Calculated properties

ordered Ge0.6875Sn0.3125 (P3m1)
functional: PET-MAD-S 1.6 (machine-learned potential)
volume: 26.9 Å³/atom

BeCd2O3 (Imm2), on the lattice of BeMg2O3
functional: DFT-HSE06
calculated smallest direct gap: 2.251 eV

BeTe (F-43m)
functional: DFT (LDA)
calculated smallest direct gap: 3.582 eV
expt.: smallest direct gap 4.1 eV (zinc blende, 300 K, optical reflection)

La2Pd2PBiO2 (P4mm)
functional: SevenNet-0 (machine-learned potential)
remark: doubtful: it relaxed to a cell whose proportions differ from the given one's by over 8%
shear modulus (Hill average): 21.82 GPa
Young's modulus (Hill average): 58.06 GPa
elastic constant C11: 102.7 GPa
elastic constant C12: 53.55 GPa
elastic constant C13: 40.42 GPa
elastic constant C33: 62.73 GPa

Zn2Al2Se5 (P-3m1)
functional: r2SCAN+D3(BJ)
remark: without LO-TO splitting
top optical phonon: 478 cm-1

VMn3Ga2C2 (P3m1)
functional: optPBE-vdW
volume: 11.4 Å³/atom

ZrCo2Sb2 (I4/mmm)
functional: DFT-r2SCAN
remark: without LO-TO splitting
top optical phonon: 285 cm-1

YAgSe2 (C2/m), -1% biaxial strain in the (010) plane
functional: SevenNet-l3i5 (machine-learned potential)
energy relative to the unstrained cell: 1.197 meV/atom
mean in-plane stress, positive in tension: -0.737 GPa